Computed values

At the vdW-DF3-opt1 level, Hf3Ni4Ge4 in Immm, orthorhombic shows a density of states within about 0.4 eV of the Fermi level of 0.399 states/eV per atom.
At the r2SCAN+rVV10 level, IrGa4Al in I4/mcm, tetragonal (remark: doubtful: the average over energy may be far from the value at the Fermi level itself, and can even change the other way) shows a density of states within about 0.4 eV of the Fermi level of 0.342 states/eV per atom.
At the DFT (PBEsol) level, Sc4SiSe2S in Pmmm, orthorhombic shows a density of states within about 0.4 eV of the Fermi level of 0.402 states/eV per atom and an energy relative to the I4/mmm order of 13.59 meV/atom.
According to rMS-RPBEl, MoWTl2O8 in Pmmm, orthorhombic has a density of states within about 0.4 eV of the Fermi level of 0.284 states/eV per atom.